DFT results

Q: What does ωB97M-V//r²SCAN+rVV10 give for the reaction O-[C3H9Si]* + MoCp2H2 → O-MoH(C5H5)2* + [C3H9Si]H (MoCp2H2 = bis(cyclopentadienyl)dihydridomolybdenum) at a full inhibitor layer of (dimethylamino)trimethylsilane (bound by SiMe3(NMe2) + H* → SiC3H9* + C2H7N; 2.8 per nm²) on OH-terminated amorphous SiO2 (4.1 OH nm⁻²) (1.45 nm² cell) (remark: not checked against measurements; a spectator ligand has slipped on or left its metal; one patch of a glass that a learned potential made; the slab has a lower form)?
A: The TS energy relative to separated reactants is 3.05 eV and the activation energy E_a referenced to the adsorbed state is 3.76 eV.